Calculated properties

r2SCAN+rVV10 run on clean (0001) surface of ruthenium, full inhibitor layer of ethanethiol (bound by EtSH → C2H5S* + ½ H2), surface cell area 1.57 nm², 6.3 molecules nm⁻² finished: ⟨d(S–Ru)⟩ for bonds to the surface = 2.36 angstrom, average total Bader charge of the largest chemisorbed fragment of a molecule = -0.34 e, change in surface dipole moment per simulation cell from the uninhibited surface (positive when its positive end faces outward) = 1.90 e Å